We ran RPBE//rev-vdW-DF2 on the reaction Ta(CH3O)N* → TaN* + CH3O* on N-terminated ε-TaN(10-11) (remark: this method puts whole depositions too far uphill) and found that its reaction energy with each species adsorbed separately is 0.46 eV.
When the reaction HfCl4 → HfCl3* + Cl* at a full inhibitor layer of butyl(dimethylamino)dimethylsilane (bound by SiMe2(nBu)(NMe2) → SiC8H20N* + ½ H2; 2.0 per nm²), less one molecule per cell, on bare W(110) (1.48 nm² cell) is calculated with r2SCAN+rVV10 (remark: not checked against measurements), the adsorbed-product state energy with respect to the isolated reactants is -2.61 eV.
When the reaction [C5H7O2]* + Ru(chd)(CO)3 → [C5H7O2]Ru(chd)(CO)2* + CO (Ru(chd)(CO)3 = tricarbonyl(1,3-cyclohexadiene)ruthenium) at a full inhibitor layer of acetylacetone (enol) (bound by Hacac + NH2* → C5H7O2* + NH3; 3.4 per nm²), less one molecule per cell, on amorphous Si3N4 with 4.3 NH2 and 4.3 NH per nm² (1.16 nm² cell) is calculated with optB88-vdW//r2SCAN+rVV10 (remark: not checked against measurements; its edge-sharing tetrahedra may be unusually reactive; one patch of a glass that a learned potential made; the slab has a lower form), the adsorbed-product state energy with respect to the isolated reactants is 0.60 eV.
We ran optB88-vdW//r2SCAN+rVV10 on the reaction Hf(OtBu)4 → Hf(OtBu)3* + OtBu* (Hf(OtBu)4 = tetrakis(tert-butoxo)hafnium) on a-WO3 with 4.1 OH/nm² (W native oxide model) (lateral cell area: 1.46 nm²) (remark: not checked against measurements; one patch of a glass that a learned potential made) and found that its adsorbed-product state energy with respect to the isolated reactants is -1.94 eV.
When the etch step (*O)(*Si)(*SiH)SiH + H2O2(g) → (*Si)(*SiH)SiH(OH) + *OOH (H2O2 breaking the Si-O back bond; O inserted in one of its back bonds) on H-terminated Si(100)-(2×1) (one H per dimer atom) (periodic slab with a lateral area of 1.18 nm²) is calculated with r2SCAN+rVV10 (remark: not checked against measurements), the relative energy of the product (separated reactants = 0) is 0.29 eV.
When the reaction Rh(EtCp)* + O* → Rh* + cyclo[C(CH2CH3)(O)CHCHCHCH]* on Rh(211) is calculated with RPBE//rev-vdW-DF2 (remark: this method puts whole depositions too far uphill), the reaction energy with each species adsorbed separately is 1.20 eV.
When the reaction Ga(CH3)3(g) → Ga(CH3)2* + CH3* (dissociative adsorption; Ga(CH3)2 goes to the P atom and CH3 to the Ga atom) at two bonded surface atoms (bare Ga and bare P) on clean In0.5Ga0.5P(110) surface (1.36 nm² slab cell) is calculated with rev-vdW-DF2//r2SCAN+rVV10 (remark: not checked against measurements; one random arrangement of the alloy), the product energy referenced to the separated reactants is -1.26 eV.
When CCH2CH2CCCH2CHC* + O* -> CCH2CH2CCCHCHC* + OH* on Ir (111) is calculated with rev-vdW-DF2 (remark: not checked against measurements), the reaction energy with each species adsorbed separately is 0.32 eV.
We ran r2SCAN+rVV10 on the reaction Mo(NMe2)4 → C8H23MoN4* + H* (by C-H scission; Mo(NMe2)4 = tetrakis(dimethylamido)molybdenum) at a full inhibitor layer of acetylacetone (enol) (bound by Hacac → C5H7O2* + ½ H2; 3.3 per nm²), less one molecule per cell, on bare molybdenum(110) (lateral cell area: 1.54 nm²) (remark: not checked against measurements) and found that its adsorbed-product state energy with respect to the isolated reactants is -1.07 eV.
We ran rev-vdW-DF2 on the elementary step SiBr2I2* + * → SiBr2I* + I* on tetragonal MoSi2(112) with Si termination (remark: not checked against measurements; an adsorbate has partly split) and found that its reaction energy with each species adsorbed separately is -0.50 eV.
When the reaction Ti(C6H6)2* → Ti(C6H6)* + C6H6* on Si-terminated C54-TiSi2(111) precovered with 17.6 Si per nm² (simulation cell of 1.82 nm² in the surface plane) is calculated with RPBE//rev-vdW-DF2 (remark: this method puts whole depositions too far uphill; the surface itself rearranges; the layer rearranges into a lower form than its reference; an adsorbed state may be short-lived; the layer is metastable), the reaction energy with each species adsorbed separately is -1.27 eV.
When the reaction Hf(MeCp)2Me(OMe) → Hf(MeCp)2(OMe)* + Me* (opening one of the surface's Si-O bonds; Hf(MeCp)2Me(OMe) = methoxo(methyl)bis(methylcyclopentadienyl)hafnium) on a-SiO2 with a Si-CH3 coverage of 4.1 nm⁻² (lateral cell area: 1.45 nm²) is calculated with rev-vdW-DF2//r2SCAN+rVV10 (remark: not checked against measurements; may include the release of crowding strain; one patch of a glass that a learned potential made; the slab may have a lower form), the reaction energy to the adsorbed products relative to the separated reactants (annealed surface) is -0.88 eV.
When the dissociation step cyclo[C(CH3)(SiH3)CHCHCHCH]_ads → CpMe_ads + SiH3_ads on the PtSi(011) slab terminated by Si (bulk cell axes b < a < c) is calculated with optB88-vdW//rev-vdW-DF2 (remark: not checked against measurements), the reaction energy with each species adsorbed separately is -0.57 eV.
We ran RPBE//rev-vdW-DF2 on CH3* → CH2* + H* on Ru(0001) (remark: not checked against measurements) and found that its reaction energy with each species adsorbed separately is -0.12 eV.
We ran RPBE//rev-vdW-DF2 on the elementary step CH3C* → CH3* + C* on TaSi2(10-12) with Si termination (remark: not checked against measurements; the surface itself rearranges) and found that its reaction energy with each species adsorbed separately is 0.69 eV.
We ran RPBE//rev-vdW-DF2 on the reaction ZrBr3* → ZrBr2* + Br* on Si-terminated ZrSi2(021) (axes c < a < b) (remark: this method puts whole depositions too far uphill) and found that its reaction energy with each species adsorbed separately is -0.26 eV.
We ran rev-vdW-DF2//r2SCAN+rVV10 on the reaction N (adatom) + Si (top layer) → N (top layer) + Si (adatom) (an adatom's exchange into the top layer) on clean Si(001)-2×1, strained by −3.0% in its plane (2.22 nm² cell) (remark: not checked against measurements) and found that its reaction energy is -0.08 eV.
When the reaction AlH(CH3)Cl* → Al(CH3)Cl* + H* on Al-terminated RuAl(100) is calculated with RPBE//rev-vdW-DF2 (remark: this method puts whole depositions too far uphill), the reaction energy with each species adsorbed separately is 0.70 eV.
We ran RPBE//r2SCAN+rVV10 on the etch step *Ga + *OH + HCl(g) → *Ga-Cl + H2O(g) (HCl turning OH into H2O) on hydroxylated β-Ga2O3(010), with 5.8 terminal OH and 5.8 bridging OH per nm² (periodic slab with a lateral area of 1.37 nm²) (remark: not checked against measurements) and found that its ΔE (separated reactants → separated products) is -0.49 eV, its rxn energy (sep. reactants → sep. products, best site found) is -0.54 eV, its energy of the adsorbed products relative to the separated reactants is -0.62 eV and its energy required to desorb the volatile reaction product is 0.13 eV.
We ran r2SCAN+rVV10 on the reaction [C2H3O2]* + Ru(tmm)(CO)3 → [C2H3O2]Ru(tmm)(CO)2* + CO (Ru(tmm)(CO)3 = tricarbonyl(trimethylenemethane)ruthenium) at a full inhibitor layer of acetic acid (bound by AcOH + OH* → C2H3O2* + H2O; 6.7 per nm²), less one molecule per cell, on amorphous HfO2 with 6.7 OH/nm² (lateral cell area: 1.19 nm²) (remark: not checked against measurements; one patch of a glass that a learned potential made) and found that its adsorbed-product state energy with respect to the isolated reactants is 0.58 eV and its ΔE_rxn (separated reactants → separated products) is 0.77 eV.
We ran r2SCAN+rVV10 on the reaction [C6H5N]H* + MoCl5 → [C6H5N]MoCl4* + HCl at a full inhibitor layer of aniline (bound by aniline + OH* → C6H6N* + H2O; 3.6 per nm²) on wurtzite CoO(0001) with 5.7 bridging OH per nm² (a model of cobalt's native oxide) (1.40 nm² cell) (remark: not checked against measurements; the separated products may be too high) and found that its ΔE_rxn (separated reactants → separated products) is -0.10 eV.
We ran optB88-vdW//r2SCAN+rVV10 on the reaction SiMe3(NMe2) → SiC4H12N* + CH3* (SiMe3(NMe2) = (dimethylamino)trimethylsilane) on bare noncrystalline Al2O3 (lateral cell area: 1.11 nm²) (remark: not checked against measurements; one patch of a glass that a learned potential made) and found that its adsorbed-product state energy with respect to the isolated reactants is -2.54 eV.
We ran r2SCAN+rVV10//rev-vdW-DF2 on Ta(C2H5)Cl4(a) → Ta(C2H4)Cl4(a) + H(a) on the Al-terminated (110) face of Al3Ta (remark: this method puts whole depositions too far uphill) and found that its reaction energy with each species adsorbed separately is 0.42 eV.
We ran r2SCAN+rVV10//rev-vdW-DF2 on the decomposition of adsorbed MoO(NH2)Cl4 to adsorbed MoOCl4 and NH2 over the Mo/N-terminated (001) surface of β-Mo2N (remark: this method puts whole depositions too far uphill; may include the slab's own magnetism) and found that its reaction energy with each species adsorbed separately is -1.58 eV.